Computed values

We ran PET-OMat-S+D3(BJ) (machine-learned potential) on Bi3Sb5 (R3m) (+2.25% shear strain between [0001] and [11-20]) and found that its strain energy Es is 1.314 meV atom⁻¹ and its shearing stress (τ) is 0.562 GPa.
When MgCd₂Zn₂O₅ (C2/m, #12) (-2.25% uniaxial strain parallel to [100]) is calculated with MACE-MPA-0 (machine-learned potential), the strain energy Es is 2.732 meV atom⁻¹ and the σ_uniaxial (tensile > 0) is -3.413 GPa.
When orthorhombic FeS₂ (biaxially strained by +2% in the (001) plane, cell otherwise fixed) is calculated with PET-OMAD-S (machine-learned potential), the strain energy Es is 12.93 meV atom⁻¹ and the half-trace of the in-plane stress tensor (compression negative) is 7.570 GPa.
When Ba₂TiSnO₆ (Pmm2, #25) (biaxially strained by +2% in the (001) plane, cell otherwise fixed) is calculated with PBE, the strain energy Es is 10.59 meV atom⁻¹ and the half-trace of the in-plane stress tensor (compression negative) is 6.111 GPa.
We ran LDA on CaCu5-type YCu5 (P6/mmm) (-1.5% biaxial strain in the (0001) plane) and found that its strain energy Es is 4.204 meV atom⁻¹ and its half-trace of the in-plane stress tensor (compression negative) is -3.243 GPa.
We ran MACE-MPA-0 (machine-learned potential) on MgZnO₂ (R3m, #160) (+1.5% (0001) biaxial strain) and found that its strain energy Es is 4.086 meV atom⁻¹ and its half-trace of the in-plane stress tensor (compression negative) is 3.479 GPa.
We ran PBEsol on TaNb₂P₃ (Cm, #8) (-1.5% uniaxial strain parallel to [010]) and found that its strain energy Es is 3.230 meV atom⁻¹ and its σ_uniaxial (tensile > 0) is -4.237 GPa.
When RuNi (R-3m, #166) (+2% (0001) biaxial strain) is calculated with SevenNet-0 (machine-learned potential), the strain energy Es is 14.19 meV atom⁻¹ and the half-trace of the in-plane stress tensor (compression negative) is 8.762 GPa.